DFT results

We ran r2SCAN meta-GGA on Cu2AuGe (space group Pmma) and found that its theoretical electronic band gap is 0.00 eV.

We ran HSE06 hybrid DFT on Ru<sub>2</sub>Sr<sub>7</sub>O<sub>12</sub> (space group R32) and found that its theoretical electronic band gap is 2.93 eV.

We ran HSE06 hybrid DFT on SiB<sub>2</sub>O<sub>5</sub> (space group P2<sub>1</sub>2<sub>1</sub>2<sub>1</sub>) and found that its theoretical electronic band gap is 8.36 eV.

When Cr<sub>2</sub>Ni<sub>2</sub>Se<sub>5</sub> (space group C2/m) is calculated with r2SCAN+rVV10, the theoretical electronic band gap is 0.12 eV.

We ran r2SCAN meta-GGA on NbCoSr<sub>3</sub>N<sub>4</sub> (space group P-42m) and found that its theoretical electronic band gap is 0.00 eV.

We ran r2SCAN+U on Tc<sub>3</sub>W<sub>4</sub>MnCs<sub>4</sub>O<sub>18</sub>F<sub>6</sub> (space group P1) and found that its theoretical electronic band gap is 0.00 eV.

We ran DD-RSH-CAM with spin-orbit coupling on BiOF (bismuth oxyfluoride) (space group R3) and found that its theoretical electronic band gap is 4.62 eV. In the lab, BiOF (matlockite (PbFCl) type, P4/nmm) shows a band gap of 3.6 eV.

When rock-salt BaO (space group Fm-3m) is calculated with HSE06 hybrid DFT, the theoretical electronic band gap is 3.32 eV. Measurements on it find a band gap of 3.98 eV (NaCl structure, 2 K, direct, at X).